Simulation summary

Formula & Symmetry & Method & Result \\
\hline
Al5Fe2Ti & #139 & DFT (r2SCAN) & colour CIELAB (L*) 79; colour CIELAB (a*) 1; colour CIELAB (b*) 2; colour CIELAB (C*) 3 \\
Rb2SrCdBr6 & P21/c & r2SCAN+rVV10 & nearest neighbours (Cd–Br) 2.76 Å; nearest neighbours (Sr–Br) 2.99 Å; nearest neighbours (Rb–Br) 3.40 Å \\